DFT results

B4 Ti1 W3 (013) surface [Pmm2, #25]
functional: r2SCAN
surface energy γ: 3.07 J/m2

Fe4 Si4 Zr3 (013) surface [Immm, #71]
functional: r2SCAN
surface energy γ: 2.13 J/m2

Br1 Cl1 Tl1 (010) surface [Fmm2, #42]
functional: r2SCAN+rVV10
surface energy γ: 0.12 J/m2

Cu3 Li2 Zn1 (01-15) surface [R-3m, #166]
functional: r2SCAN
surface energy γ: 1.22 J/m2

Li1 Nb2 O4 (010) surface [Pnnm, #58]
functional: r2SCAN
surface energy γ: 0.43 J/m2

In2 O1 Sc6 (311) surface [Fm-3m, #225]
functional: r2SCAN
surface energy γ: 1.38 J/m2

Ga3 Ge1 Na1 (001) surface [I4mm, #107]
functional: r2SCAN+rVV10
surface energy γ: 0.90 J/m2

W1 Zn3 (210) surface [Pm-3m, #221]
functional: r2SCAN
surface energy γ: 2.25 J/m2